Calculated properties

| compound | symmetry | system | theory | calculated band-gap energy [eV] | experiment |
|---|---|---|---|---|---|
| Mn5Nb6Ru | Immm, #71 | (001)-oriented surface, film thickness 19.4 Å | HISS | 0.00 | - |
| Bi2O3 | P31c | - | hybrid DFT (HSE06) | 2.49 | Bi2O3 (α, monoclinic, P21/c): band gap = 2.85 eV |
| C2Mo3N2Ta | P-6m2, #187 | (11-20)-oriented surface, film thickness 7.2 Å | hybrid DFT (HSE06) | 0.00 | - |
| ClHK2O | P21/m, #11 | (010)-oriented surface, film thickness 8.3 Å | hybrid DFT (HSE06) | 4.89 | - |